Simulation summary

At the r2SCAN level, IrW₅Ta₆ (#71) shows a total magnetic moment per atom of 0.00 Bohr magnetons per atom.
At the r2SCAN level, NiNbB₂ (#62) shows a total magnetic moment per atom of 0.00 Bohr magnetons per atom.
At the rev-vdW-DF2 level, Cu₂Te₃ (#12) shows a total magnetic moment per atom of 0.00 Bohr magnetons per atom.
According to r²SCAN+U, Mg2Mn3O8 (R-3m) has a total magnetic moment per atom of 0.69 Bohr magnetons per atom.
At the r²SCAN+rVV10 level, Ca₂MgWO₆ (calcium magnesium tungstate) (#14) shows a total magnetic moment per atom of 0.00 Bohr magnetons per atom.
According to r2SCAN, Ho₂C₂Te (#15) (remark: 4f moments left out) has a total magnetic moment per atom of 0.00 Bohr magnetons per atom.
At the r2SCAN level, PtSrLi₄ (#51) shows a total magnetic moment per atom of 0.00 Bohr magnetons per atom.
According to r2SCAN, Ir₃NiNp₂ (#166) has a total magnetic moment per atom of 1.22 Bohr magnetons per atom.